With HSE06 (relaxed in HSE06), we obtain for one F atom replacing one O atom in amorphous In-Ga oxide (In:Ga atomic ratio 2:1) (mean across sites) (remark: a learned potential made the glass; not checked against measurements; the sites that gave a value needn't be typical; some of the neutral vacancies are shallow in r2SCAN, and may ionise in a larger cell) a Fermi level, counted upwards from the conduction band minimum, at which the ion takes two electrons and parts into a neutral O vacancy and a distant ion (charge +1) of 0.91 eV. With HSE06 (relaxed in HSE06), we obtain for the F_O defect in a-In-Ga-Zn-O with a cation ratio of In:Ga:Zn = 4:1:1 (oxygen site, original nearest neighbors: Zn 2.02 Å, In 2.16 Å, In 2.16 Å, In 2.39 Å) (remark: a learned potential made the glass; not checked against measurements; one site in one model) a Fermi level, counted upwards from the conduction band minimum, at which the ion takes two electrons and parts into a neutral O vacancy and a distant ion (charge +1) of 0.79 eV. With r2SCAN, we obtain for Cl_O in a-InGaZnO4 (parent site O, CN = 3: Ga (1.83 Å), Zn (1.93 Å), Zn (1.96 Å)) (remark: a learned potential made the glass; not checked against measurements; one site in one model; includes a lasting rearrangement of the glass) a Fermi level, counted upwards from the conduction band minimum, at which the ion takes two electrons and parts into a neutral O vacancy and a distant ion (charge +1) of 1.25 eV. Calculations on the F_O defect in a-In-Ga-Zn-O with a cation ratio of In:Ga:Zn = 2:1:3 (parent site O, CN = 3: Ga (1.78 Å), Zn (1.88 Å), Zn (1.97 Å)) with HSE06 (remark: a learned potential made the glass; not checked against measurements; one site in one model) yield a Fermi level, counted upwards from the conduction band minimum, at which the ion takes two electrons and parts into a neutral O vacancy and a distant ion (charge +1) of 0.64 eV. With HSE06, we obtain for the Cl_O defect in a-In-Ga-Zn-O with a cation ratio of In:Ga:Zn = 5:1:3 (oxygen site, original nearest neighbors: Ga 1.88 Å, In 2.16 Å, In 2.18 Å, In 2.23 Å) (remark: a learned potential made the glass; not checked against measurements; one site in one model) a Fermi level, counted upwards from the conduction band minimum, at which the ion takes two electrons and parts into a neutral O vacancy and a distant ion (charge +1) of 0.46 eV. Calculations on the Cl_O defect in a-In-Ga-Zn-O with a cation ratio of In:Ga:Zn = 2:1:1 (mean across sites) with r2SCAN (remark: a learned potential made the glass; not checked against measurements; the sites that gave a value needn't be typical) yield a Fermi level, counted upwards from the conduction band minimum, at which the ion takes two electrons and parts into a neutral O vacancy and a distant ion (charge +1) of 0.51 eV. Calculations on one F atom replacing one O atom in amorphous Ga-Zn oxide (Ga:Zn atomic ratio 5:1) (O site originally coordinated by three Ga atoms at 1.83, 1.86 and 1.93 Å) with r2SCAN (remark: a learned potential made the glass; not checked against measurements; one site in one model) yield a Fermi level, counted upwards from the conduction band minimum, at which the ion takes two electrons and parts into a neutral O vacancy and a distant ion (charge +1) of 0.16 eV. With HSE06, we obtain for F on O's site in amorphous In-Zn oxide (In:Zn = 1:3) (at an O site originally bonded to Zn at 1.98 Å, Zn at 2.03 Å, Zn at 2.04 Å, In at 2.06 Å) (remark: a learned potential made the glass; not checked against measurements; one site in one model) a Fermi level, counted upwards from the conduction band minimum, at which the ion takes two electrons and parts into a neutral O vacancy and a distant ion (charge +1) of 0.88 eV. Calculations on one F atom replacing one O atom in amorphous In-Ga oxide (In:Ga atomic ratio 1:5) (O site originally coordinated by three Ga atoms at 1.85, 1.90 and 1.91 Å) with HSE06 (remark: a learned potential made the glass; not checked against measurements; one site in one model) yield a Fermi level, counted upwards from the conduction band minimum, at which the ion takes two electrons and parts into a neutral O vacancy and a distant ion (charge +1) of 0.26 eV. Calculations on one Cl atom replacing one O atom in amorphous Ga-Zn oxide (Ga:Zn atomic ratio 1:5) (on a threefold-coordinated O site with Ga (1.80, 1.82 Å) and Zn (1.96 Å) neighbors in the pristine host) with HSE06 (relaxed in HSE06) (remark: a learned potential made the glass; not checked against measurements; one site in one model; includes a lasting rearrangement of the glass) yield a Fermi level, counted upwards from the conduction band minimum, at which the ion takes two electrons and parts into a neutral O vacancy and a distant ion (charge +1) of 0.46 eV. With HSE06, we obtain for one F atom replacing one O atom in amorphous In-Ga oxide (In:Ga atomic ratio 3:1) (on a threefold-coordinated O site with Ga (1.84, 1.88 Å) and In (2.18 Å) neighbors in the pristine host) (remark: a learned potential made the glass; not checked against measurements; one site in one model) a Fermi level, counted upwards from the conduction band minimum, at which the ion takes two electrons and parts into a neutral O vacancy and a distant ion (charge +1) of 0.86 eV.